Calculated properties

NaGe$_3$ [Pm$\bar{3}$m, cubic] by PBEsol (remark: doubtful: the k-mesh, or the interpolation on it, may be too coarse) -> DOS near E$_F$ (about ±0.2 eV) 0.377 states/eV per atom
Ta$_2$Si$_3$C$_4$Ge [P3m1, trigonal] by rSCAN -> DOS near E$_F$ (about ±0.2 eV) 0.434 states/eV per atom
cubic SrTaO$_3$ by PBEsol -> E$_f$ -2.98 eV atom⁻¹
T′-praseodymium cuprate, +2.4% (001) biaxial strain by r2SCAN -> calculated VBM–CBM gap 0.00 eV